DFT results

formula & symmetry & functional & remark & E_f [eV atom⁻¹] \\
\hline
Hg2Cd3S3Se2 & R3m, no. 160 & PET-OMat-S (machine-learned potential) & - & -0.44 \\
AlInSc5N7 & R3m, no. 160 & LDA & doubtful: it includes the strain energy of another functional's geometry & -1.90 \\
AuTa & Cmme, no. 67 & r2SCAN & - & -0.11 \\
VW3CN & Imm2, no. 44 & MACE-MPA-0 (machine-learned potential) & - & -0.15 \\
Zn5SSe2Te2 & R3m, no. 160 & LDA & doubtful: it includes the strain energy of another functional's geometry & -0.32 \\
InNaTe2 & P-3m1, no. 164 & PBEsol & - & -0.52 \\
Sn2InPd9 & P-3m1, no. 164 & rev-vdW-DF2 & doubtful: it includes the strain energy of another functional's geometry & -0.36 \\
Zn2IrSr & R3m, no. 160 & HSE06 & doubtful: it includes the strain energy of another functional's geometry & -0.30 \\
AlGe & Cm & optPBE-vdW & doubtful: it includes the strain energy of another functional's geometry & 0.04 \\
SnSc2ZnN4 & I-4, no. 82 & PBEsol & - & -0.86 \\
ZnNiSc2 & Amm2, no. 38 & SevenNet-l3i5 (machine-learned potential) & - & -0.39 \\
Au2CuAsTe4 & I-42m, no. 121 & rVV10 & doubtful: it includes the strain energy of another functional's geometry & 0.06 \\